Al2NP in Pmn2_1 (-1.5% equibiaxial strain in (001)) was studied in hybrid DFT (HSE06), where its calculated bandgap equals 1.08 eV. Hf3TeSe2H3I3 in Cm was studied in rVV10, where its heat of formation equals -0.96 eV per atom.